1. the gas-phase oxidative addition Ir(C2H4)Cp + SiH2Cl2 → IrH(SiHCl2)(C2H4)Cp: PW6B95-D3(BJ)//ωB97X-D3(BJ) (remark: the same calculation in ωB97M-V missed its lab check on transition metals' reaction enthalpies) reaction enthalpy at 298 K -260.4 kJ/mol